Calculated properties

crystal  space group  case  theory  result
Ag2Al5Sc  Pmma  (001) face, slab: large  r²SCAN  F adsorption energy (r2SCAN) 0.01 eV
C3In2N6  P312  -  r2SCANh  volume per atom 14.0 Å3/atom
Al4As2CsLa7Si4Te2  R-3m  -  r2SCAN+rVV10  magnetic moment 0.00 μB/atom
CuLiS4SiZn  P-421m  P at the S position  the study of a defect (r2SCAN, against HSE06's band edges)  defect formation energy for a midgap Fermi level, minimized over the allowed atomic chemical potentials 1.11 eV